Calculated properties

## Be5Te3Se2 [I-4m2], electrons
HSE06 + spin-orbit coupling results
highest power factor over relaxation time (with a coefficient of at least 100 microvolt per K, 900 K): 37 ×10¹⁰ W/(m K² s)

## CdS [R3m], holes
r2SCAN + spin-orbit coupling results
highest power factor over relaxation time (300 K): 10 ×10¹⁰ W/(m K² s)
highest power factor over relaxation time (600 K): 29 ×10¹⁰ W/(m K² s)

## Sr5Bi2Te2S6 [P-3m1], electrons in the conduction band
r2SCAN + spin-orbit coupling results
remark: The undoped crystal's own electrons and holes change the coefficient by 10 μV/K or more up to 10¹⁸ per cm³ at 600 K and up to 10¹⁸ at 900 K, and the second set's often at heavier doping and lower temperature too. Those values hang on the gap, and on giving electrons and holes the same relaxation time. r2SCAN usually makes a gap too narrow. HSE06 gives these bands a gap of 0.61 eV
highest power factor over relaxation time (300 K): 1.9 ×10¹⁰ W/(m K² s)
highest power factor over relaxation time (600 K): 3.3 ×10¹⁰ W/(m K² s)
highest power factor over relaxation time (900 K): 5.4 ×10¹⁰ W/(m K² s)

## CaTi2O5 [Pmmn], positive charge carriers (holes)
HSE06 + spin-orbit coupling results
highest power factor over relaxation time (600 K): 33 ×10¹⁰ W/(m K² s)
highest power factor over relaxation time (900 K): 35 ×10¹⁰ W/(m K² s)

## Sn3As2Te2S4 [R-3m], electrons in the conduction band
HSE06 + spin-orbit coupling results
highest power factor over relaxation time (300 K): 9.4 ×10¹⁰ W/(m K² s)
highest power factor over relaxation time (600 K): 31 ×10¹⁰ W/(m K² s)
highest power factor over relaxation time (900 K): 53 ×10¹⁰ W/(m K² s)

## MgS [R3m], electrons in the conduction band
HSE06 + spin-orbit coupling results
highest power factor over relaxation time (300 K): 2.0 ×10¹⁰ W/(m K² s)
highest power factor over relaxation time (600 K): 5.3 ×10¹⁰ W/(m K² s)
highest power factor over relaxation time (900 K): 13 ×10¹⁰ W/(m K² s)

## K5Te3 [I4/m], positive charge carriers (holes)
r2SCAN + spin-orbit coupling results
remark: The undoped crystal's own electrons and holes change the coefficient by 10 μV/K or more up to 10¹⁹ per cm³ at 300 K, up to 10²¹ at 600 K and up to 10²¹ at 900 K, and the second set's often at heavier doping and lower temperature too. Those values, of which some even have their sign reversed, hang on the gap, and on giving electrons and holes the same relaxation time. r2SCAN usually makes a gap too narrow. HSE06 gives these bands a gap of 0.74 eV; The holes are so heavy that they may hop rather than move in bands, which the calculation assumes
highest power factor over relaxation time (600 K): 4.6 ×10¹⁰ W/(m K² s)

## Tl2PbMo2O8 [R-3m], positive charge carriers (holes)
HSE06 + spin-orbit coupling results
highest power factor over relaxation time (300 K): 26 ×10¹⁰ W/(m K² s)
highest power factor over relaxation time (600 K): 34 ×10¹⁰ W/(m K² s)
highest power factor over relaxation time (900 K): 37 ×10¹⁰ W/(m K² s)

## Sb2Se2S [R-3m], electrons in the conduction band
HSE06 + spin-orbit coupling results
highest power factor over relaxation time (900 K): 20 ×10¹⁰ W/(m K² s)

## hexagonal Laves phase HfAl2, positive charge carriers (holes)
r2SCAN + spin-orbit coupling results
remark: The undoped crystal's own electrons and holes change the coefficient by 10 μV/K or more up to 10²¹ per cm³ at 300 K, up to 10²¹ at 600 K and up to 10²¹ at 900 K, and the second set's often at heavier doping and lower temperature too. Those values, of which some even have their sign reversed, hang on the overlap, and on giving electrons and holes the same relaxation time. HSE06 gives these bands no gap
highest power factor over relaxation time (900 K): 4.0 ×10¹⁰ W/(m K² s)

## LuYO2(O2) [Cm], positive charge carriers (holes)
HSE06 + spin-orbit coupling results
highest power factor over relaxation time (300 K): 15 ×10¹⁰ W/(m K² s)
highest power factor over relaxation time (600 K): 42 ×10¹⁰ W/(m K² s)
highest power factor over relaxation time (900 K): 53 ×10¹⁰ W/(m K² s)

## α-quartz-type GaAsO4, positive charge carriers (holes)
r2SCAN + spin-orbit coupling results
remark: The holes are so heavy that they may hop rather than move in bands, which the calculation assumes
highest power factor over relaxation time (900 K): 11 ×10¹⁰ W/(m K² s)

## Sr2Zn2Sb2O [P6_3/mmc], positive charge carriers (holes)
r2SCAN + spin-orbit coupling results
remark: The undoped crystal's own electrons and holes change the coefficient by 10 μV/K or more up to 10¹⁸ per cm³ at 900 K, and the second set's often at heavier doping and lower temperature too. Those values hang on the gap, and on giving electrons and holes the same relaxation time. r2SCAN usually makes a gap too narrow. HSE06 gives these bands a gap of 0.94 eV
highest power factor over relaxation time (with a coefficient of at least 100 microvolt per K, 900 K): 14 ×10¹⁰ W/(m K² s)

## orthorhombic epsilon-Ga2O3, positive charge carriers (holes)
r2SCAN + spin-orbit coupling results
remark: The holes are so heavy that they may hop rather than move in bands, which the calculation assumes
highest power factor over relaxation time (300 K): 7.8 ×10¹⁰ W/(m K² s)
highest power factor over relaxation time (600 K): 8.6 ×10¹⁰ W/(m K² s)
highest power factor over relaxation time (900 K): 9.4 ×10¹⁰ W/(m K² s)

## Ge2As2Se5 [P-3m1], electrons in the conduction band
r2SCAN + spin-orbit coupling results
remark: The undoped crystal's own electrons and holes change the coefficient by 10 μV/K or more up to 10¹⁸ per cm³ at 600 K and up to 10¹⁹ at 900 K, and the second set's often at heavier doping and lower temperature too. Those values hang on the gap, and on giving electrons and holes the same relaxation time. r2SCAN usually makes a gap too narrow. HSE06 gives these bands a gap of 0.70 eV
highest power factor over relaxation time (300 K): 20 ×10¹⁰ W/(m K² s)
highest power factor over relaxation time (600 K): 62 ×10¹⁰ W/(m K² s)
highest power factor over relaxation time (900 K): 110 ×10¹⁰ W/(m K² s)

## Y2O2(O2) [C2/m], electrons in the conduction band
HSE06 + spin-orbit coupling results
highest power factor over relaxation time (300 K): 19 ×10¹⁰ W/(m K² s)
highest power factor over relaxation time (600 K): 46 ×10¹⁰ W/(m K² s)
highest power factor over relaxation time (900 K): 63 ×10¹⁰ W/(m K² s)